Computed values

Si3N2O3 (Cmc2_1, No. 36); LDA; calculated smallest direct gap: 2.944 eV
CsRb2Mn2F9 (P63/mmc); PBE+U; lattice parameter along the a axis: 6.274 Å; lattice constant c: 15.19 Å
HfWCrC3 (P3m1); PET-OMat-S (machine-learned potential); minimum optical phonon frequency ω_min at the Γ point (imaginary modes negative): 92.51 cm-1
WTaSe4 (Cmmm, No. 65); rSCAN; calculated band gap: 0.00 eV
Ca2KCsSb2 (Pmmm, No. 47); PET-MAD-S 1.6 (machine-learned potential); formation energy per atom: -0.70 eV atom⁻¹
PtFe (Pm-3m), at 7.5 GPa; LDA; density of states within about 0.2 eV of the Fermi energy: 1.494 states/eV per atom; spin polarisation near the Fermi level: -83.39 %; maximum local spin moment: 2.907 μ_B; vs experiment: PtFe (CuAuI type, P4/mmm) at ambient pressure: ordered moment = 2.8 μB (for Fe, 300 K, atomically ordered)
Sn2Sb2Se5 (Cm, No. 8), (001) in-plane biaxial strain of +0.8%; PBEsol; lattice parameter along the a axis: 13.10 Å; lattice parameter b: 5.857 Å; lattice constant c: 9.242 Å; density: 5.829 g/cm^3; ⟨dNN⟩: 2.773 Å; d_min(Se–first shell): 2.730 Å
AlInSc5N7 (Cm, No. 8), (001) in-plane biaxial strain of -1.6%; r2SCAN; volume per atom: 11.0 Å³ per atom
C (Fd-3m), +1.5% uniaxial strain along [001]; PBE (remark: without LO-TO splitting); highest-frequency Γ mode without LO–TO splitting: 1279 cm-1; vs experiment: unstrained C (diamond, Fd-3m): highest zone-centre phonon = 1332 cm⁻¹ (single crystal, Raman)
GaInPAs (R3m, No. 160), uniaxial [0001] strain of +0.75%; r2SCAN (remark: without LO-TO splitting); highest-frequency Γ mode without LO–TO splitting: 320 cm-1
NbSiC2 (P3m1, No. 156); PET-MAD-S 1.6 (machine-learned potential); minimum optical phonon frequency ω_min at the Γ point (imaginary modes negative): 107.3 cm-1
Ti3HfO8 (Cm, No. 8); PBEsol; lattice parameter along the a axis: 12.43 Å; lattice parameter b: 3.802 Å; lattice constant c: 6.638 Å; density: 4.984 g/cm^3; ⟨dNN⟩: 1.876 Å; conventional unit-cell parameter β: 107.1 °